Simulation summary

| Formula | Case | Functional | Remark | Energy relative to the polar Pca21 phase [meV per formula unit] |
|---|---|---|---|---|
| antipolar orthorhombic (Pbca) HfO2 with La on 6.25% of the cation sites and compensating vacancies on 1.56% of the O sites, with the dopants filling adjacent cation planes in turn, normal to the polar phase's c axis | stress-free, Hf30La2O63 cell | LDA | not checked against measurements | -15.8 |
| La/Si co-doped Hf₀.₅Zr₀.₅O₂ (6.25/3.12 cat.%, antipolar o-phase, Pbca) with 1.56% of its O sites vacant for charge balance | fully relaxed Zr₁₅Hf₁₄La₂SiO₆₃ supercell, one special quasi-random structure | r²SCAN | not checked against measurements | 3.6 |
| O-deficient Ge-doped monoclinic ZrO₂ (P21/c), 3.12% of cations replaced by Ge and 3.12% of O sites vacant without charge compensation | fully relaxed Zr₃₁GeO₆₂ supercell, one special quasi-random structure | PBEsol | not checked against measurements | -40.6 |
| O-deficient Ge-doped monoclinic Hf₀.₅Zr₀.₅O₂ (P21/c), 6.25% of cations replaced by Ge and 1.56% of O sites vacant without charge compensation | fully relaxed Hf₁₅Zr₁₅Ge₂O₆₃ supercell, one special quasi-random structure | HSE06 on r2SCAN+rVV10 geometries | not checked against measurements | -58.7 |
| antipolar orthorhombic (Pbca) ZrO₂ with Mo on 12.5% of the cation sites and charge-compensating vacancies on 6.25% of the cation sites | fully relaxed Zr₂₆Mo₄O₆₄ supercell, one special quasi-random structure | HSE06 on r2SCAN+rVV10 geometries | not checked against measurements | 43.4 |
| tetragonal (P42/nmc) Hf₀.₅Zr₀.₅O₂ co-doped with Y on 3.12% and Gd on 3.12% of the cation sites, with compensating vacancies on 1.56% of the O sites | fully relaxed Hf₁₅Zr₁₅YGdO₆₃ supercell, one special quasi-random structure | HSE06 on r2SCAN+rVV10 geometries | the same calculation in r2SCAN+rVV10 missed its lab check | 23.0 |
| antipolar orthorhombic (Pbca) HfO2 with Ba on 9.38% of the cation sites and compensating vacancies on 4.69% of the O sites | stress-free, one quasi-random Hf29Ba3O61 cell | PBEsol | not checked against measurements; a more distorted form of the stress-free polar phase is lower | -37.7 |
| Sn-doped antipolar orthorhombic Pbca ZrO₂ with 3.12% of the cation sites occupied by Sn | fully relaxed Zr₃₁SnO₆₄ supercell, one special quasi-random structure | HSE06 on r2SCAN+rVV10 geometries | not checked against measurements | -5.9 |
| Si-substituted ZrO₂ (monoclinic, P21/c) with a Si cation fraction of 6.25% | fully relaxed Zr₃₀Si₂O₆₄ supercell, one special quasi-random structure | PBEsol | not checked against measurements | -41.5 |
| tetragonal (P42/nmc) HfO₂ co-doped with Gd on 12.5% and Ce on 6.25% of the cation sites, with compensating vacancies on 3.12% of the O sites | fully relaxed Hf₂₆Gd₄Ce₂O₆₂ supercell, one special quasi-random structure | r²SCAN | the same calculation in r2SCAN+rVV10 missed its lab check; the polar phase is strongly distorted; the tetragonal cell is distorted, and is tetragonal only on average | -11.2 |
| antipolar orthorhombic (Pbca) ZrO2 with Y on 6.25% of the cation sites and F on 3.12% of the anion sites | stress-free, one quasi-random Zr30Y2O62F2 cell | PBEsol | not checked against measurements | -8.9 |
| non-polar orthorhombic (Pbcn) HfO2 with Ba on 6.25% of the cation sites and compensating vacancies on 3.12% of the O sites | stress-free, one quasi-random Hf30Ba2O62 cell | r²SCAN | not checked against measurements | 35.9 |
| antipolar orthorhombic (Pbca) ZrO2 with Lu on 3.12% of the cation sites and Nb on 3.12% of the cation sites | stress-free, one quasi-random Zr30LuNbO64 cell | LDA | not checked against measurements | -13.7 |
| tetragonal (P42/nmc) Hf0.5Zr0.5O2 with La on 12.5% of the cation sites and Ta on 12.5% of the cation sites | stress-free, one quasi-random Hf12Zr12La4Ta4O64 cell | HSE06 on r2SCAN+rVV10 geometries | the same calculation in r2SCAN+rVV10 missed its lab check; the polar phase is strongly distorted; the tetragonal cell is distorted, and is tetragonal only on average | -20.5 |
| P42/nmc tetragonal HfO₂:N (3.12% of anion sites) with charge-compensating V_O (1.56% of O sites) | fully relaxed Hf₃₂O₆₁N₂ supercell | HSE06 on r2SCAN+rVV10 geometries | the same calculation in r2SCAN+rVV10 missed its lab check; the tetragonal cell is distorted, and is tetragonal only on average | 55.2 |
| Nd-doped tetragonal (P42/nmc) HfO₂ with Nd on 12.5% of cation sites and compensating vacancies on 3.12% of O sites | fully relaxed Hf₂₈Nd₄O₆₂ supercell, one special quasi-random structure | HSE06 on r2SCAN+rVV10 geometries | the same calculation in r2SCAN+rVV10 missed its lab check; the polar phase is strongly distorted; the tetragonal cell is distorted, and is tetragonal only on average | -8.9 |